We ran RPA@r2SCAN on WNi2Ru2 [C2/m] and found that its energy of mixing from WNi4 and WRu4 in the I4/m structure is 44.10 meV/atom.